Simulation summary

Within r2SCAN-D4/SMD//B3LYP-D4 with no outer waters, the aqueous conversion of [Ga(H2PO4)(OH)(H2O)4]⁺ (octahedral, singlet, ligand bound by 1 phosphoryl O, protonated at phosphoryl O ×2) to [Ga(H2PO4)(OH)(H2O)3]⁺ (trigonal bipyramidal, singlet, ligand bound by 1 phosphoryl O, protonated at phosphoryl O ×2) (balanced by liquid water; ligand, in any protonation state: phosphate) (remark: not checked against measurements) is found to have a standard Gibbs energy change at 25 °C of 24.4 kJ/mol.

the aqueous conversion of [Ag(C3H4N2)(H2O)2]⁺ (T-shaped, singlet, ligand bound by 1 ring N, protonated at ring N) to [Ag(C3H4N2)(H2O)]⁺ (linear, singlet, ligand bound by 1 ring N, protonated at ring N) (balanced by liquid water; ligand, in any protonation state: imidazole) was studied in LC-ωPBE-D3(BJ)/SMD//B3LYP-D4 with no outer waters (remark: not checked against measurements), where its standard Gibbs energy change at 25 °C equals -10.7 kJ/mol.

the aqueous conversion of [Hf(C2H5O2)(OH)3(H2O)] (distorted octahedral, singlet, ligand bound by 1 alcohol O and 1 alcohol OH, protonated at coordinated alcohol O) to [Hf(C2H6O2)(OH)4(H2O)] (octahedral, singlet, ligand bound by 1 alcohol OH, protonated at alcohol O and coordinated alcohol O) (balanced by liquid water; ligand, in any protonation state: ethylene glycol) was studied in r2SCAN-D4/SMD//B3LYP-D4 with no outer waters (remark: not checked against measurements), where its standard Gibbs energy change at 25 °C equals 10.6 kJ/mol.

Within ωB97M-V/SMD//B3LYP-D4 with no outer waters, the aqueous conversion of [BaF(H2O)7]⁺ (distorted dodecahedral, singlet) to [BaF(H2O)6]⁺ (capped trigonal prismatic, singlet) (balanced by liquid water) (remark: not checked against measurements) is found to have a standard Gibbs energy change at 25 °C of 13.3 kJ/mol.

the aqueous conversion of [Ge(OH)2(H2O)] (trigonal pyramidal, singlet) to [Ge(OH)2(H2O)2] (seesaw, singlet) (balanced by liquid water) was studied in r2SCAN-D4/SMD//B3LYP-D4 with no outer waters (remark: not checked against measurements), where its standard Gibbs energy change at 25 °C equals 15.8 kJ/mol.

the aqueous conversion of [TiO(H3PO4)(H2O)4]²⁺ (distorted octahedral, singlet, ligand bound by 1 phosphoryl O, protonated at phosphoryl O ×3) to [TiO(H3PO4)(H2O)5]²⁺ (pentagonal bipyramidal, singlet, ligand bound by 1 phosphoryl O, protonated at phosphoryl O ×3) (balanced by liquid water; ligand, in any protonation state: phosphate) was studied in PBE0-D3(BJ)/SMD//B3LYP-D4 with no outer waters (remark: not checked against measurements), where its standard Gibbs energy change at 25 °C equals 30.1 kJ/mol.

Within PBE0-D3(BJ)/SMD//B3LYP-D4 with no outer waters, the aqueous conversion of [Ga(OH)3(H2O)2] (trigonal bipyramidal, singlet) to [Ga(OH)3(H2O)] (tetrahedral, singlet) (balanced by liquid water) (remark: not checked against measurements) is found to have a standard Gibbs energy change at 25 °C of -12.7 kJ/mol.

the aqueous conversion of [Bi(CH3N5)(OH)(H2O)5]²⁺ (distorted pentagonal bipyramidal, singlet, ligand bound by 1 ring N, protonated at ring N) to [Bi(CH3N5)(OH)(H2O)4]²⁺ (pentagonal pyramidal, singlet, ligand bound by 1 ring N, protonated at ring N) (balanced by liquid water; ligand, in any protonation state: 5-aminotetrazolate) was studied in ωB97M-V/SMD//B3LYP-D4 with no outer waters (remark: not checked against measurements), where its standard Gibbs energy change at 25 °C equals -1.0 kJ/mol.

Within PBE0-D3(BJ)/SMD//B3LYP-D4 with no outer waters, the aqueous conversion of [Cu(C10H12N2O8)(H2O)]³⁻ (distorted trigonal bipyramidal, singlet, ligand bound by 2 amine N and 2 carboxyl O) to [Cu(C10H12N2O8)(H2O)]³⁻ (trigonal bipyramidal, singlet, ligand bound by 2 amine N and 2 carboxyl O) (ligand, in any protonation state: ethylenediaminetetraacetate) (remark: not checked against measurements) is found to have a standard Gibbs energy change at 25 °C of 3.5 kJ/mol.

Within r2SCAN-D4/SMD//B3LYP-D4 with no outer waters, the aqueous conversion of [WO2Cl(OH)2(H2O)]⁻ (distorted octahedral, singlet) to [WO2Cl(OH)2]⁻ (square pyramidal, singlet) (balanced by liquid water) (remark: not checked against measurements) is found to have a standard Gibbs energy change at 25 °C of 2.7 kJ/mol.

the aqueous conversion of [Cu(C4H4O5)(H2O)5] (octahedral, doublet, ligand bound by 1 carboxyl O, protonated at alcohol O) to [Cu(C4H4O5)(H2O)2] (square pyramidal, doublet, ligand bound by 1 alcohol OH and 2 carboxyl O, protonated at coordinated alcohol O) (balanced by liquid water; ligand, in any protonation state: L-malate) was studied in PBE0-D3(BJ)/SMD//B3LYP-D4 with no outer waters (remark: not checked against measurements), where its standard Gibbs energy change at 25 °C equals -15.5 kJ/mol.

the aqueous conversion of [TeCl4(H2O)2] (octahedral, singlet) to [TeCl4(H2O)] (square pyramidal, singlet) (balanced by liquid water) was studied in ωB97M-V/SMD//B3LYP-D4 with no outer waters (remark: not checked against measurements), where its standard Gibbs energy change at 25 °C equals -7.5 kJ/mol.

the aqueous conversion of [Zn(C4H5NO4)(H2O)3] (octahedral, singlet, ligand bound by 1 amine N and 2 carboxyl O) to [Zn(C4H5NO4)(H2O)2] (trigonal bipyramidal, singlet, ligand bound by 1 amine N and 2 carboxyl O) (balanced by liquid water; ligand, in any protonation state: iminodiacetate) was studied in PBE0-D3(BJ)/SMD//B3LYP-D4 with no outer waters (remark: not checked against measurements), where its standard Gibbs energy change at 25 °C equals -5.3 kJ/mol.

Within PBE0-D3(BJ)/SMD//B3LYP-D4 with no outer waters, the aqueous conversion of [Ni(C2O4)(OH)(H2O)3]⁻ (octahedral, triplet, ligand bound by 2 carboxyl O) to [Ni(C2O4)(OH)(H2O)4]⁻ (octahedral, triplet, ligand bound by 1 carboxyl O) (balanced by liquid water; ligand, in any protonation state: oxalate) (remark: not checked against measurements) is found to have a standard Gibbs energy change at 25 °C of 34.5 kJ/mol.

the aqueous conversion of [Sn(OH)(H2O)5]³⁺ (octahedral, singlet) to [Sn(OH)(H2O)6]³⁺ (pentagonal bipyramidal, singlet) (balanced by liquid water) was studied in LC-ωPBE-D3(BJ)/SMD//B3LYP-D4 with no outer waters (remark: not checked against measurements), where its standard Gibbs energy change at 25 °C equals 14.2 kJ/mol.

Within ωB97M-V/SMD//B3LYP-D4 with 12 explicit outer waters and a learned potential's vibrations, the aqueous conversion of [Zn(C10H12N2O8)]²⁻ (octahedral, singlet, ligand bound by 2 amine N and 4 carboxyl O) to [Zn(C10H12N2O8)(H2O)]²⁻ (octahedral, singlet, ligand bound by 2 amine N and 3 carboxyl O) (balanced by liquid water; ligand, in any protonation state: ethylenediaminetetraacetate) (remark: not checked against measurements; unsure by about 10 kJ/mol) is found to have a standard Gibbs energy change at 25 °C of 10.0 kJ/mol.